CoNi3Be4 (Im-3m); r²SCAN; enthalpy of formation -0.43 eV per atom
F$_6$Li$_3$U (C2/m, No. 12); r²SCAN+U; elastic shear modulus 34 GPa; Young's modulus E 89 GPa
YTiTaO6 (Cm); r²SCANh; calculated energy gap 5.04 eV
Cs$_2$O$_3$SnSr (P2$_1$/m, No. 11); r²SCAN; compression modulus 28 GPa
F$_{12}$Li$_3$OSSeTa$_3$ (P4/n, No. 85); r²SCANh; calculated energy gap 4.08 eV
Cs$_2$Ge$_3$Hf$_2$O$_{16}$Ta$_2$ (Cmm2, No. 35); r²SCANh; magnetic moment 0.00 μ_B/atom
GeO$_4$Ti (P2/c, No. 13); HSE; calculated energy gap 4.01 eV
As$_3$Mg$_2$PSi$_2$ (C2, No. 5); DD-r²SCANH with spin-orbit coupling; calculated energy gap 2.02 eV
AuIn$_{11}$Rb$_8$ (R-3c, No. 167); r²SCANh; enthalpy of formation -0.29 eV per atom
OPb (R3, No. 146); r²SCAN; calculated density 8.93 g/cc; energy above the lowest-energy combination of other phases 36 meV/atom; cohesive energy per atom 4.04 eV per atom [measured: OPb (litharge, tetragonal, P4/nmm): density = 9.14 g/cm³ (specific gravity); OPb (red, P4/nmm): cohesive energy = 3.4214 eV per atom (0 K)]
AgCu$_2$Se$_4$Ta(103) surface (P-42m, No. 111); r²SCAN (remark: may be polar); E$_{surf}$ 0.54 J/m2
FeP$_6$Pt (Pn-3, No. 201); HSE; calculated smallest valence-to-conduction band separation at the same k-point 0.50 eV
Ge$_3$InTe (P6$_3$mc, No. 186); HSE; smallest HSE06 direct gap between the first and second conduction bands near the band edge (up to 5 eV) 0.00 eV; HSE06 max(⟨m$_e$*⟩, ⟨m$_h$*⟩) 0.23 m_e; HSE06 contrast between electron and hole directions 100.0
AgScTe$_4$V$_2$ (Pmna, No. 53); r²SCAN; cell volume per atom 24.8 Å^3/atom
Cu$_6$Mg$_4$P$_6$Rh (Im-3m, No. 229); GGA-PBEsol; enthalpy of formation -0.38 eV per atom
YBr2 (I4/mmm); r²SCAN+rVV10; cell volume per atom 26.6 Å^3/atom
Ge$_3$O$_8$Si (P-4, No. 81); evGW0; calculated energy gap 8.14 eV
AlAuCuGaTe$_4$ (I-4, No. 82), temperature: 600, bands: hse06, doping: 19; Boltzmann transport at a constant relaxation time (r²SCAN's bands fitted to HSE06's, with spin-orbit coupling); Seebeck coefficient at 600 K and a hole concentration of 10¹⁹ cm⁻³ in the constant relaxation time approximation 319 uV/K; conductivity mass of holes (p = 10¹⁹ cm⁻³, T = 600 K) 0.46 m_e; hole Fermi-surface complexity factor (carrier density 10¹⁹ cm⁻³, T = 600 K) 1.4; maximum p-type power factor at 600 K (τ = 10 fs) 17.2 μW/(cm K²); maximum p-type power factor along the best axis at 600 K (τ = 10 fs) 18.3 μW/(cm K²); p-type PF_best/PF_worst at 600 K and the optimal doping for the best axis 1.2
HfMo$_2$O$_8$ (C2/m, No. 12); vdW-DF3-opt2; enthalpy of formation -2.51 eV per atom
AgAsH$_2$InPSr$_2$ (Pmna, No. 53); r²SCAN; cell volume per atom 20.1 Å^3/atom
DyTaN2 (Pnma), (012) surface; r²SCAN; E$_{vac}$ − E$_F$ 2.80 eV
B$_4$NSc$_2$V (R-3m, No. 166), spin-orbit: if heavy; r²SCAN; phonon-limited resistivity at 300 K along the most conductive direction (r2SCAN, with any spin-orbit correction) 11.53 uOhm cm; resistivity anisotropy ρ$_{max}$/ρ$_{min}$ (r2SCAN, with any spin-orbit correction) 2.16; r2SCAN Ziman electron-phonon resistivity at 77 K, SOC-corrected where applicable 0.49 uOhm cm; phonon-limited temperature coefficient of resistivity α (300 K) 0.536 % per K; τ$_{Drude}$ (300 K, r2SCAN, SOC-corrected where applicable) 23.5 fs; r²SCAN intraband plasma frequency with spin-orbit coupling correction, if any 3.85 eV
Ba$_3$O$_6$RuY (R-3c, No. 167); r²SCAN; maximum magnetic moment on an individual atom 0.64 μ_B; saturation magnetisation μ_0M_s 0.07 T; energy advantage of parallel spin alignment over the best alternative arrangement 1 meV per magnetic atom
Ge$_2$Pt$_3$ (Cmcm, No. 63); r²SCAN; enthalpy of formation -0.43 eV per atom
Sr2Pt (I4/mcm); r²SCAN; cell volume per atom 32.5 Å^3/atom
Pt3AuInBi2Te (P3m1); r²SCAN; compression modulus 109 GPa
Cu$_3$O$_2$Rb (P-3m1, No. 164); r²SCAN; cell volume per atom 19.4 Å^3/atom
Ca2Pd6C (Fm-3m); r²SCAN; calculated density 8.57 g/cc; energy above the lowest-energy combination of other phases 30 meV/atom; cohesive energy per atom 4.52 eV per atom; DOS at E$_F$ 0.19 per eV per atom
MgTe (P6$_3$/mmc, No. 194), temperature: 900, bands: hse06, carriers: electrons, doping: 19; AMSET without the carriers' screening of phonons (r²SCAN's bands fitted to HSE06's, with spin-orbit coupling); AMSET electron drift mobility at T = 900 K 28 cm² V⁻¹ s⁻¹; electron drift mobility along the second-best axis at T = 900 K from AMSET 27 cm² V⁻¹ s⁻¹; polar optical phonon (POP) fraction of intrinsic electron scattering at 900 K 99 %; Fröhlich scattering rate for electrons in the pristine material at 900 K 231.8 per ps; AMSET-calculated mobility at 900 K for an electron concentration of 10¹⁹ cm⁻³ 27 cm² V⁻¹ s⁻¹; electrical conductivity at an electron concentration of 10¹⁹ cm⁻³ and 900 K (AMSET) 43 S/cm
Si14CP12H4 (Cm); TASK; calculated min. direct gap minus E$_g$ (TASK mGGA) 0.20 eV
Bi2S3 (P-3m1), (0001) surface; r²SCAN+rVV10; IP 6.44 eV
Cu$_3$Pt$_2$ (I4/mmm, No. 139); r²SCAN; magnetic moment 0.00 μ_B/atom